First-principles data

1. C13H10F2N2O3 (P-1): r2SCAN+rVV10 shifted to the HSE06 gap direct absorption onset at α = 1 μm⁻¹ 4.37 eV, computed absorption threshold measured from the band-gap energy 0.05 eV, direct absorption onset at α = 10 μm⁻¹ 4.94 eV, optical absorption coefficient for vertical transitions at a wavelength of 589 nm 0.00 per μm, maximum theoretical PV efficiency for a 0.5-micrometer-thick absorber (direct absorption only) 0.0 %
2. Na3As (P63/mmc): r²SCAN bulk elastic modulus 25 GPa; vs experiment: bulk modulus = 24.5 GPa (α)